DFT results

| crystal | case | functional | remark | vibrational frequency in the harmonic approximation [cm-1] |
|---|---|---|---|---|
| amorphous SiO₂ surface carrying 4.1 × 10¹⁴ OH/cm² | band of the Si-O stretch of O bonded to Hf and Si (one mode per cell) at the reacting site before the step O-H* + O-Hf(OH)3* → (O)2Hf(OH)2* + H2O (earlier: HfCl4 binds at O-H and loses Cl as HCl, then H2O replaces the grafted group's Cl with OH, releasing HCl (three times)), simulation cell of 1.5 nm² | DFT-PBEsol | such values missed their lab check in r2SCAN+rVV10; one small patch, and a learned potential made the glass | 1080 |